compound & space group & case & theory & remark & V self-force constant along the softest principal axis [eV/Å²] & intermediate principal on-site spring constant k$_{mid}$ of vanadium [eV/Å²] & largest eigenvalue of the on-site force-constant matrix of V [eV/Å²] \\
\hline
alpha-Al2O3 & R-3c & V on Al's site, neutral, 2 unpaired electrons & PBEsol & sensitive to a small gap between the defect's levels & 23.0 & 25.1 & 25.1 \\